Computed values

Calculations on BaSbO3 (space group R-3) with r2SCAN meta-GGA yield a hole effective mass in the ab plane of 0.65 m₀ and a hole effective mass along the c axis of 0.66 m₀.

With r2SCAN+U, we obtain for Ba10MnRu4O20 (space group I4/mmm) a Vzz(Mn) of -0.73 ×10²¹ V/m², a manganese electric field gradient (EFG) asymmetry parameter of 0.00, a magnitude of CQ(Mn) of 5.82 MHz and a highest zero-field quadrupole resonance frequency of the Mn nuclei of 1.75 MHz.

Calculations on LaMo2O6 (space group P21) with r2SCAN+U yield an electron effective mass along b of 29 m₀ and an electron effective mass along an axis tilted 5 degrees from [101] of 32 m₀.

With r2SCAN meta-GGA, we obtain for Li2AgNp3S8 (space group R3m) an effective density of states at the valence band edge at 300 K of 8.5e+19 per cm³, a splitting between the top valence band and the next same-spin band of 0.00 eV and an absolute VBM↑–VBM↓ separation of 0.49 eV.

With r2SCAN+rVV10, we obtain for LaAsSe (space group Cmce) a La 5d partial density of states at the Fermi level per eV per La atom of 0.00, a La 4f partial density of states at the Fermi level per eV per La atom of 0.00, an As 4s partial density of states at the Fermi level per eV per As atom of 0.00, an As 4p partial density of states at the Fermi level per eV per As atom of 0.001 and a Se 4p partial density of states at the Fermi level per eV per Se atom of 0.001.

Calculations on Cd2(PO4)F (space group C2/c) with r2SCAN meta-GGA yield an energy separation ΔE to the next valence band of 0.01 eV.

Calculations on Na3In3GeO8 (space group R-3m) with r2SCAN meta-GGA yield a minimum Ge–O interatomic distance of 1.94 Å, a minimum In–O interatomic distance of 2.16 Å and a minimum Na–O interatomic distance of 2.40 Å.

Calculations on Y2MgCu9 (space group R-3m) with r2SCAN meta-GGA yield a width of the hyperbolic frequency range of 0.00 eV and an interband ε2 averaged over 800–2500 nm of 58.

Calculations on La2Ni12P7 (space group P-6) with r2SCAN meta-GGA yield an average QTAIM atomic volume of La of 18.3 Å^3, an average QTAIM atomic volume of Ni of 10.8 Å^3 and an average QTAIM atomic volume of P of 14.7 Å^3.

Calculations on CaLa2Pt (space group R3m) with r2SCAN meta-GGA yield a width of the hyperbolic frequency range of 0.00 eV and an interband ε2 averaged over 800–2500 nm of 37.

With r2SCAN meta-GGA, we obtain for Zr3SnCN (space group P-3m1) an average QTAIM atomic volume of Zr of 13.5 Å^3, an average QTAIM atomic volume of Sn of 27.8 Å^3, an average QTAIM atomic volume of C of 14.3 Å^3 and an average QTAIM atomic volume of N of 13.0 Å^3.

Calculations on LiSiBO4 (space group I-4) with r2SCAN meta-GGA yield a Vzz(Li) of 0.148 ×10²¹ V/m², a lithium electric field gradient (EFG) asymmetry parameter of 0.00, a magnitude of CQ(Li) of 0.143 MHz, a highest zero-field quadrupole resonance frequency of the Li nuclei of 0.071 MHz, a Vzz(Si) of 0.75 ×10²¹ V/m² and a silicon electric field gradient (EFG) asymmetry parameter of 0.00.

With r2SCAN+rVV10, we obtain for CsOH·3H2O (space group P21/c) a second-order elastic constant C11 of 29.4 GPa, a second-order elastic constant C12 of 18.4 GPa, a second-order elastic constant C13 of 17.5 GPa, a second-order elastic constant C22 of 31.4 GPa, a second-order elastic constant C23 of 19.7 GPa and a second-order elastic constant C33 of 21.8 GPa.

With r2SCAN+rVV10, we obtain for RbPaI2Br8 (space group P-1) a minimum I–Br interatomic distance of 2.54 Å, a minimum Pa–Br interatomic distance of 2.68 Å and a minimum Rb–Br interatomic distance of 3.55 Å.

Calculations on Hg4AsI5 (space group Cmce) with r2SCAN+rVV10 yield a m*_DOS,h of 1.2 m₀, an effective density of states at the valence band edge at 300 K of 3.5e+19 per cm³ and an energy separation ΔE to the next valence band of 0.00 eV.

Calculations on Ti6NbMn2 (space group C2/m) with r2SCAN meta-GGA yield an unscreened Drude plasma energy of 3.04 eV, a lowest unscreened intraband plasma energy over electric-field directions of 2.03 eV, a lowest plasmon energy of 9.83 eV, a fraction of incident sunlight absorbed by an opaque specimen of 40 %, a T_vis of a 10 nm film of 16 % and a width of the hyperbolic frequency range of 0.00 eV.